r2SCAN+rVV10 gives the reaction AlH3(NMe3) → AlH2(NMe3)* + H* (AlH3(NMe3) = trihydrido(trimethylamine)aluminium) at a full inhibitor layer of (dimethylamino)trimethylsilane (bound by SiMe3(NMe2) → SiC5H14N* + ½ H2; 1.9 per nm²), less one molecule per cell, on clean ruthenium (0001) surface (1.57 nm² surface unit cell) (remark: an unconfirmed saddle) a q_Bader of the reacting Ru atom at the transition state of -0.48 e, a q_Bader of the reacting Al atom at the transition state of 2.19 e and a q_Bader of the reacting H atom at the transition state of -0.27 e.
r2SCAN+rVV10 gives the reaction HfCl4 → HfCl3* + Cl* at a full inhibitor layer of imidazole (bound by imidazole → C3H3N2* + ½ H2; 6.1 per nm²), less one molecule per cell, on clean copper (111) surface (1.48 nm² surface unit cell) a r‡(Hf–Cl) for the reacting atoms of 3.95 angstrom and a r‡(Cl–Cu) for the reacting atoms of 4.13 angstrom.
optB88-vdW//r2SCAN+rVV10 predicts that the reaction Mo(CO)6 → Mo(CO)5* + CO* at a full inhibitor layer of benzotriazole (bound by benzotriazole → C6H4N3* + ½ H2; 5.0 per nm²), less one molecule per cell, on clean (100) surface of TiN (1.78 nm² surface unit cell) (remark: not checked against measurements; a structure isn't fully relaxed) has an energy change of reaction from isolated reactants to adsorbed products of 1.46 eV.
optB88-vdW//r2SCAN+rVV10 gives the reaction Mo(MeCp)(CO)2(NO) → Mo(MeCp)(CO)(NO)* + CO (Mo(MeCp)(CO)2(NO) = dicarbonyl(methylcyclopentadienyl)(nitrosyl)molybdenum) at a full inhibitor layer of acetic acid (bound by AcOH + OH* → C2H3O2* + H2O; 3.4 per nm²) on amorphous SiO2 surface with an OH density of 4.1 nm⁻² (1.45 nm² surface unit cell) (remark: not checked against measurements; one patch of a glass that a learned potential made; the slab has a lower form) an energy change of reaction from isolated reactants to adsorbed products of 0.69 eV.
r2SCAN+rVV10 predicts that the reaction MoOCl4 → MoOCl4 (which only trades Cl with the surface, and is left with no bond to it) on Si(100)-(2×1) with Cl-Si-Si-Cl surface dimers (one Cl per dimer atom) (1.18 nm² surface unit cell) (remark: a product has no bond to the surface, and might desorb) has a length of the new Cl-Si bond in the product of 2.06 angstrom.
transition-state theory on rev-vdW-DF2//r2SCAN+rVV10 gives the reaction [C4H9O3P]H* + MoO2Cl2 → [C4H9O3P]MoO2Cl* + HCl at a full inhibitor layer of butylphosphonic acid (bound by BuPO3H2 → PC4H10O3* + ½ H2; 4.8 per nm²) on clean platinum (111) surface (1.67 nm² supercell, gas pressure 10 Pa) (remark: not checked against measurements; with estimated vibrations) an activation energy of the reaction from the adsorbed state, from the local Arrhenius slope at 400 °C of 0.91 eV, a log10 of the forward rate constant from the adsorbed state (s⁻¹) at 400 °C of 6.4 and a decadic logarithm of the reaction probability per incident molecule at 400 °C of -7.4.
rev-vdW-DF2//r2SCAN+rVV10 gives tetrakis(dimethylamido)hafnium adsorbed on a full inhibitor layer of (dimethylamino)trimethylsilane (bound by SiMe3(NMe2) → SiC3H9* + C2H6N*; 1.2 per nm²) on O-precovered W(110) (θ = 0.5 ML, threefold hollows, 2×1 structure) (1.70 nm² surface unit cell) (remark: not checked against measurements) an E_ads of the molecule (negative = bound) of -0.76 eV.
transition-state theory on HSE06-D3(BJ)//r2SCAN+rVV10 predicts that the reaction O-H* + Hf(OiPr)4 → O-Hf(OiPr)3* + iPrOH (Hf(OiPr)4 = tetraisopropoxohafnium) at a full inhibitor layer of bis(dimethylamino)dimethylsilane (bound by SiMe2(NMe2)2 + H* → SiC4H12N* + C2H7N; 1.7 per nm²) on amorphous HfO2 with 6.7 OH per nm² (1.19 nm² cell, gas at 10 Pa) (remark: not checked against measurements; a surface atom is drawn up, over an unknown barrier; from a constrained structure, not a true saddle; one patch of a glass that a learned potential made; the top may be a constrained point on the way into the layer; with estimated vibrations) has a base-10 logarithm of the reverse rate coefficient in s⁻¹ at 250 °C of 9.0 and a decadic logarithm of the reaction probability per incident molecule at 250 °C of -11.7.
transition-state theory on optB88-vdW//r2SCAN+rVV10 gives bis(ethylcyclopentadienyl)ruthenium adsorbed on a full inhibitor layer of (3-aminopropyl)triethoxysilane (bound by APTES → SiC9H22NO3* + H*; 1.7 per nm²), less one molecule per cell, on amorphous Si3N4 with 4.3 NH2 and 4.3 NH per nm² (1.16 nm² cell, gas at 10 Pa) (remark: not checked against measurements; one patch of a glass that a learned potential made; the slab has a lower form; with estimated vibrations) a log10 θ_mol,eq (fractional, non-reactive) at 250 °C of -0.7.
transition-state theory on optB88-vdW//r2SCAN+rVV10 gives tetrakis(dimethylamido)hafnium adsorbed on a full inhibitor layer of (dimethylamino)trimethylsilane (bound by SiMe3(NMe2) → SiC5H14N* + ½ H2; 1.9 per nm²), less one molecule per cell, on clean iridium (111) surface (1.59 nm² surface unit cell) (remark: not checked against measurements; with estimated vibrations) an Arrhenius activation energy of molecular desorption at 250 °C of 2.60 eV, a log10 of the rate coefficient for molecular desorption in s⁻¹ at 150 °C of -6.5, a log10 of the rate coefficient for molecular desorption in s⁻¹ at 250 °C of -0.6 and a log10 of the rate coefficient for molecular desorption in s⁻¹ at 350 °C of 3.4.
r2SCAN+rVV10 gives the reaction HfCp2Cl2 → C10H9Cl2Hf* + H* (by C-H scission, with the H going to the surface's N; HfCp2Cl2 = dichlorobis(cyclopentadienyl)hafnium) on bare c-TaN(100) (distorted) (1.54 nm² surface unit cell) (remark: a structure isn't fully relaxed; the ideal slab's distortion is peculiar to this cell) a q_Bader of the reacting Ta atom at the transition state of 1.79 e, a q_Bader of the reacting N atom at the transition state of -1.72 e, a q_Bader of the reacting C atom at the transition state of -0.54 e and a q_Bader of the reacting H atom at the transition state of 0.36 e.
transition-state theory on r2SCAN+rVV10 gives H2 adsorbed on a full inhibitor layer of aniline (bound by aniline + OH* → C6H6N* + H2O; 2.7 per nm²) on Mo native oxide, modeled as a-MoO3 with 4.1 OH/nm² (1.46 nm² surface unit cell) (remark: this method missed its lab check on layers' densities and losses; one patch of a glass that a learned potential made) a log10 of the attempt frequency for molecular desorption in s⁻¹ at 250 °C of 12.1, a log10 of the rate coefficient for molecular desorption in s⁻¹ at 150 °C of 12.4, a log10 of the rate coefficient for molecular desorption in s⁻¹ at 250 °C of 12.3, a log10 of the rate coefficient for molecular desorption in s⁻¹ at 350 °C of 12.3 and a log10 of the rate coefficient for molecular desorption in s⁻¹ at 450 °C of 12.2.
transition-state theory on rev-vdW-DF2//r2SCAN+rVV10 gives the reaction MoOF3* + H2 → MoHF3(OH)* on amorphous WO3 with 4.1 OH per nm² (a model of tungsten's native oxide), carrying the product of O-H* + MoOF4 → O-MoOF3* + HF (1.46 nm² cell, gas at 10 Pa) (remark: not checked against measurements; from a constrained structure, not a true saddle; one patch of a glass that a learned potential made; the precursor's own reaction is doubtful; the product can fall back, so it assumes a further step that takes 1 s; with estimated vibrations) a log10 of the net turnover frequency in s⁻¹ at 150 °C, neglecting competing reactions of -22.8, a log10 of the net turnover frequency in s⁻¹ at 250 °C, neglecting competing reactions of -20.6, a log10 of the net turnover frequency in s⁻¹ at 350 °C, neglecting competing reactions of -19.2 and a log10 of the net turnover frequency in s⁻¹ at 450 °C, neglecting competing reactions of -18.1.
ωB97M-V//r2SCAN+rVV10 predicts that the reaction Si-H* + Hf(MeCp)2Me(OMe) → Si-Me* + HfH(MeCp)2(OMe) (Hf(MeCp)2Me(OMe) = methoxo(methyl)bis(methylcyclopentadienyl)hafnium) on (0001) face of 4H-SiC with a single hydrogen atom on every outermost silicon (0.98 nm² surface unit cell) (remark: r2SCAN+rVV10 missed its lab check on barriers; a lower path may exist; on the hexagonally stacked one of this polytype's two terraces) has a transition-state energy relative to the adsorbed state of 2.51 eV and an apparent barrier (transition state vs. separated reactants) of 1.73 eV.
transition-state theory on rev-vdW-DF2//r2SCAN+rVV10 predicts that the reaction Hf(NMe2)4 → Hf(NMe2)3* + NMe2* (Hf(NMe2)4 = tetrakis(dimethylamido)hafnium) at a full inhibitor layer of (dimethylamino)trimethylsilane (bound by SiMe3(NMe2) → SiC5H14N* + H*; 2.7 per nm²) on bare Si-Co-Si-terminated CoSi2(111) surface (1.10 nm² supercell, gas pressure 10 Pa) (remark: not checked against measurements; a surface atom is drawn up, over an unknown barrier; from a constrained structure, not a true saddle; with estimated vibrations) has an activation energy of the reaction from the adsorbed state, from the local Arrhenius slope at 250 °C of 4.42 eV, a log10 of the forward rate constant from the adsorbed state (s⁻¹) at 250 °C of -35.2 and a decadic logarithm of the reaction probability per incident molecule at 250 °C of -49.2.